At the PBEsol on HSE06 geometries level, Mg on Al's site next to N on O's site in α-Al2O3 in R-3c (charge -1, spin 1/2, about C1 symmetry, nucleus: Al with 1 N at 1.88 Å and 5 O at 1.88 to 1.97 Å, 1.88 Å from the atom with the most spin) shows an aluminum-27 nuclear quadrupole coupling eQV_zz/h of -5.87 MHz and a Voronoi atomic spin population ρ of 0.003 electrons.
According to r2SCAN on HSE06 geometries, Ir incorporated on the Al sublattice in AlN (charge 0, spin 1, about C3v symmetry, nucleus: Al with 4 N at 1.85 to 1.89 Å, 3.16 Å from the atom with the most spin, mean of 6 alike) has an aluminum-27 nuclear quadrupole coupling eQV_zz/h of -2.81 MHz and a Voronoi atomic spin population ρ of 0.019 electrons.